| compound | case | theory | remark | energy relative to the polar Pca21 film [meV per formula unit] |
|---|---|---|---|---|
| Hf0.5Zr0.5O2:Ce (Pca2₁, Ce on 6.25% of cation sites) | coherent with the (111) plane of the polar phase at +1% biaxial strain, in its own most stable orientation, one SQS supercell (Hf15Zr15Ce2O64) | DFT (LDA) | not checked against measurements | 0.0 |
| lanthanum-doped tetragonal Hf0.5Zr0.5O2 (space group P42/nmc) with La on 6.25% of its cation sites and compensating vacancies on 1.56% of its O sites | coherent with the (001) plane of the polar phase at -2% biaxial strain, in its own most stable orientation, one SQS supercell (Hf15Zr15La2O63) | r²SCAN+rVV10 | this method missed its lab check | 18.8 |
| antipolar orthorhombic (Pbca) ZrO2 with Si on 6.25% of the cation sites | clamped to the polar phase's (001) plane at -3% biaxial strain, in its own lowest orientation, one quasi-random Zr30Si2O64 cell | DFT (r2SCAN) | not checked against measurements | -12.1 |
| aluminum-doped tetragonal HfO2 (space group P42/nmc) with Al on 6.25% of its cation sites and compensating vacancies on 1.56% of its O sites | coherent with the (001) plane of the polar phase at -1% biaxial strain, in its own most stable orientation, one SQS supercell (Hf30Al2O63) | DFT (r2SCAN) | the same calculation in r2SCAN+rVV10 missed its lab check; the tetragonal cell is distorted, and is tetragonal only on average | 25.4 |
| (Y, Ta)-codoped t-ZrO2 (P42/nmc) with dopants on 6.25% and 6.25% of cation sites, respectively | coherent with the (001) plane of the polar phase at -2% biaxial strain, in its own most stable orientation, one SQS supercell (Zr28Y2Ta2O64) | DFT-PBEsol | the same calculation in r2SCAN+rVV10 missed its lab check | 5.2 |
| monoclinic (P21/c) Hf0.5Zr0.5O2 with Ca on 3.12% of the cation sites and compensating vacancies on 1.56% of the O sites | clamped to the polar phase's (111) plane at +2% biaxial strain, in its own lowest orientation, one quasi-random Zr16Hf15CaO63 cell | DFT-PBEsol | not checked against measurements | -14.5 |
| ZrO2 + 6.25 at.% Ge (cation basis), orthorhombic Pbca, antipolar | coherent with the (111) plane of the polar phase at -2% biaxial strain, in its own most stable orientation, one SQS supercell (Zr30Ge2O64) | HSE06 on r²SCAN+rVV10 geometries | not checked against measurements | 7.9 |
| scandium-doped Hf0.5Zr0.5O2, monoclinic P21/c polymorph, 6.25% cation-site substitution, 1.56% of O sites vacant as compensation | coherent with the (111) plane of the polar phase at +3% biaxial strain, in its own most stable orientation, one SQS supercell (Hf15Zr15Sc2O63) | r²SCAN+rVV10 | not checked against measurements | -44.1 |
| antipolar orthorhombic (Pbca) Hf0.5Zr0.5O2 doped with 3.12 cat.% Mg, charge-compensated by oxygen vacancies on 1.56% of the O sites | coherent with the (111) plane of the polar phase at -1% biaxial strain, in its own most stable orientation, one SQS supercell (Zr16Hf15MgO63) | DFT-PBEsol | not checked against measurements | -13.6 |
| yttrium-doped tetragonal Hf0.5Zr0.5O2 (space group P42/nmc) with Y on 6.25% of its cation sites and compensating vacancies on 1.56% of its O sites | coherent with the (001) plane of the polar phase at -3% biaxial strain, in its own most stable orientation, one SQS supercell (Hf15Zr15Y2O63) | DFT (LDA) | the same calculation in r2SCAN+rVV10 missed its lab check | -29.8 |
| HfO2 (polar orthorhombic Pca2₁) doped with Ba on 3.12% of the cation sublattice and charge-balanced by vacancies on 1.56% of O sites | coherent with the (001) plane of the polar phase at +2% biaxial strain, in its own most stable orientation, one SQS supercell (Hf31BaO63) | DFT (LDA) | not checked against measurements | -15.8 |
| antipolar orthorhombic (Pbca) HfO2 doped with 3.12 cat.% Ca, charge-compensated by oxygen vacancies on 1.56% of the O sites | coherent with the (001) plane of the polar phase at +2% biaxial strain, in its own most stable orientation, one SQS supercell (Hf31CaO63) | DFT-PBEsol | not checked against measurements | -26.7 |